First-principles data

Q: What does HSE06 give for BaCaNH (space group P6_3mc, #186)?
A: The calculated band gap is 2.70 eV.

Q: What does LDA give for the La-Au-Al compound La2Au6Al (space group P-3m1, #164) (under uniaxial strain of -0.8% in the [0001] direction)?
A: The calculated band gap is 0.00 eV.

Q: What does HSE06 give for Bi2SeO6 (space group Cmce, #64)?
A: The calculated band gap is 1.74 eV.

Task: estimate the GW (G₀W₀@r²SCAN) result for the strontium zinc oxide Sr3ZnO4 (space group Amm2, #38).
Answer: calculated band gap 3.38 eV